DFT results

The (100) surface of RuCuAg in I4mm (3.9 Å film) was studied in PBEsol, where its work function φ equals 4.38 eV.

Within PBE, the (10-11) facet of Ni3S2 in No. 155 (12.2 Å film) is found to have a work function φ of 4.64 eV.

The (10-10) surface of CrFeSb2 in P-3m1 (10.2 Å film) was studied in PBEsol, where its work function φ equals 4.58 eV.

A (001) film of RhGe (about 10 Å thick, with Si for the outermost Ge) was studied in PBEsol+SOC, where its work function φ equals 4.67 eV.

Within r²SCAN, the (110) facet of TiRhCoAl in No. 99 (8.5 Å film) is found to have a work function φ of 4.55 eV.

The (001) surface of Al in Fm-3m (10.0 Å film) was studied in r2SCAN+D3(BJ), where its work function φ equals 4.39 eV. In experiments on it, the work function is 4.41 eV (fcc, (001) face).

The (11-20) facet of SrLaGe4 in No. 191 (4.4 Å film) was studied in LDA, where its work function φ equals 3.93 eV.

Within r²SCAN, the (11-20) surface of Ag2In in R3m (6.1 Å film) is found to have a work function φ of 4.15 eV.

Within LDA, the (001) facet of TiGeSi in No. 15 (4.3 Å film) is found to have a work function φ of 4.19 eV.

Within PBEsol, the (110) surface of bcc Fe in Im-3m (7.9 Å film) is found to have a work function φ of 4.95 eV. Measurements on it find a work function of 5 eV (single crystal, (110) face, clean surface).

The (110) facet of WGeSi in No. 107 (11.5 Å film) was studied in vdW-DF, where its work function φ equals 4.19 eV.

I at the Te position (6-fold site) in a sheet of SnBi2Te4 (6.25% I) was studied in PBEsol, where its work function φ equals 4.09 eV.